Q: What does r²SCAN give for CuIn3P2S2 in P-4m2?
A: The formation energy is -0.49 eV per atom.

Task: estimate the r²SCAN result for purple bronze Mo6O17Tl.
Answer: formation energy -2.06 eV per atom

Q: What does HSE06+D3 give for NaLi3(NH2)4 in I-4?
A: The formation energy is -0.55 eV per atom.

Task: estimate the r²SCAN result for STi in P-6m2.
Answer: formation energy -1.65 eV per atom
As measured, STi (P63/mmc) has a formation enthalpy of -1.41 eV/atom (298 K).

Q: What does rev-vdW-DF2 give for PrNdSb4 in C2/m?
A: The formation energy is -0.84 eV per atom.

Q: What does r2SCAN+D4 give for anti-CdI2-type OTi2 in P-3m1?
A: The formation energy is -2.01 eV per atom.

Task: estimate the r2SCAN+rVV10 result for LuPPd in Pnma.
Answer: formation energy -1.37 eV per atom

Q: What does r2SCAN+rVV10 give for Al2MgS2Te2 in R-3m?
A: The formation energy is -1.04 eV per atom.

Q: What does r²SCAN give for ordered Sr0.5Ca0.5O2 in C2?
A: The formation energy is -2.11 eV per atom.

Task: estimate the r²SCAN result for Cu2HgIn2S5 in C2.
Answer: formation energy -0.55 eV per atom

Q: What does r²SCAN give for GaSe2Y3 in C2/m?
A: The formation energy is -1.63 eV per atom.

Q: What does r²SCAN give for Fe3Ir4 in I4/mmm?
A: The formation energy is -0.14 eV per atom.